Q: What does SevenNet-l3i5 (machine-learned potential) give for In2GaSb3 (space group P3m1, trigonal) (+3% biaxial strain in the (10-10) plane)?
A: The strain energy per atom is 10.57 meV/atom and the direction-averaged in-plane stress σ_ip (positive for tension) is 1.626 GPa.